Q: What does r²SCAN give for ZrRhNiCu (Pmmm)?
A: The energy of formation is -0.51 eV/atom.

Task: estimate the PET-OMat-S+D3(BJ) (machine-learned potential) result for Na₂MgH₄ (I4/mmm, No. 139).
Answer: energy of formation -0.26 eV/atom